Computed values

- In₅Bi₂Te [#42], neutral In vacancy (next to 4 In and 1 Te), 32 atoms per supercell: r2SCAN mean outward shift of the defect site's first shell of neighbours -0.095 Å, largest shift of a host atom 0.262 Å
- MoNi₅ [#65], (100)-oriented surface, 5.3 Å thick film: PET-OMat-S (machine-learned potential) surface energy 2.55 J/m²
- Au₄MgIn₇ [#227], distant pair: TM (remark: doubtful: it includes the strain energy of another functional's geometry) interaction energy of the pair (negative for attraction) 0.126 eV
- Ta₄CrMo₅C₄N₆ [#156], closely spaced impurity pair: HSE06 (remark: doubtful: it includes the strain energy of another functional's geometry) interaction energy of the pair (negative for attraction) -1.728 eV
- Sr₂In₃Bi₂ [#12], (100)-oriented surface, 11.2 Å thick film: r2SCAN surface energy 0.38 J/m²
- Pt8Ni [I4/mmm], (100) surface, 16.5 Å film: GAM (remark: doubtful: it includes the strain energy of another functional's geometry) surface energy 1.81 J/m²
- Ag₆AsPO₆ [#146]: AM05 (remark: doubtful: it includes the strain energy of another functional's geometry) energy of mixing from Ag3AsO3 and Ag3PO3 in the R3c structure 7.238 meV/atom
- Ta₂RuSi₂ [#12]: SevenNet-l3i5 (machine-learned potential) lowest optical phonon at the zone centre (negative if imaginary) 83.22 cm⁻¹
- Al [#139], substitutional Ir, x_Ir = 6.25%: PBEsol density of states within about 0.4 eV of the Fermi level 0.405 states/eV per atom
- RbGaPH [#156], (112̄0)-oriented surface, 5.9 Å thick film: PBEsol calculated band gap 1.20 eV
- Ni₂SnTe₂ [#194], two-dimensional crystal, 2-layer stack: HSE06+D3(BJ) density of states within about 0.2 eV of the Fermi level 0.428 states/eV per atom
- Co2Pd5Ni4 [P2/m], Al substituting for Co, 1 in 6: N12 density of states within about 0.4 eV of the Fermi level 1.327 states/eV per atom, spin polarisation near the Fermi level -46.14 %, net spin moment of the cell 17.68 μB, largest spin moment on one atom 1.770 μB
- TiRh₄Zn₂Al [#123]: vdW-DF density of states within about 0.4 eV of the Fermi level 0.261 states/eV per atom
- SrCaTi2O6 [I-42m]: HSE06 calculated smallest direct gap 3.667 eV
- CaNi₂Cu₄ [#139], (101)-oriented surface, 11.3 Å thick film: vdW-DF-cx work function 4.48 eV
- MnFe₅Ni₄ [#99]: SevenNet-l3i5 (machine-learned potential) lowest optical phonon at the zone centre (negative if imaginary) 66.99 cm⁻¹
- GeS₂ [#7], Te-for-S substitution (site 7 of 12), 1 out of 24: PBEsol lattice constant a 6.780 Å, lattice constant b 22.73 Å, lattice constant c 6.797 Å, mean distance from the doped site to its 2 nearest neighbours 2.582 Å, change in volume per atom 0.665 %
- TeBr₄ [#2], neutral Te self-interstitial, Br-rich case, periodic cell with 30 atoms: rVV10 formation energy 4.29 eV
- Pt₃Te₈ [#148], (0001)-oriented surface, 7.2 Å thick film: r2SCAN mean distance to the nearest neighbour 2.633 Å, distance between the film's outermost nuclei 5.636 Å, shortest distance between two atoms 2.596 Å
- WAlO₄ [#12], Zn-for-Al substitution, x_Zn = 16.7%: PBEsol net spin moment of the cell 1 μB, largest spin moment on one atom 0.226 μB
- CsErS₂ [#166]: HISS largest spin moment on one atom 2.995 μB
- Y₂PdGa [#225], (110)-oriented surface, 9.9 Å thick film: r2SCAN mean distance to the nearest neighbour 2.854 Å, distance between the film's outermost nuclei 7.714 Å, shortest distance between two atoms 2.799 Å
- Ti₂Mn₃Te₄ [#8]: MACE-MPA-0 (machine-learned potential) shear modulus (Hill average) 22.94 GPa, Young's modulus (Hill average) 58.14 GPa, highest zone-centre vibration of the computed cell 211.4 cm⁻¹, energy of mixing from Ti5Te4 and Mn5Te4 in the I4/m structure -27.95 meV/atom, Poisson's ratio (Hill average) 0.267, longitudinal speed of sound in a polycrystal 3.325 km/s
- Sc2ZrNiAu2Al3, (010) film, about 12 Å thick ({10-10} on the underlying hexagonal axes), with Hg for the outermost Au: LDA density of states within about 0.2 eV of the Fermi level 0.648 states/eV per atom